| Formula | Symmetry | System | Theory | Thermopower at 900 K for a doping level of 1e+18 cm⁻³ [uV/K] | Thermopower at 900 K for a doping level of 1e+19 cm⁻³ [uV/K] | Thermopower at 900 K for a doping level of 1e+20 cm⁻³ [uV/K] | Thermopower at 900 K for a doping level of 1e+21 cm⁻³ [uV/K] |
|---|---|---|---|---|---|---|---|
| tetragonal Cu2Y2O2TeSe | P4mm, #99 | holes | r2SCAN + spin-orbit coupling | 732 | 535 | 341 | 161 |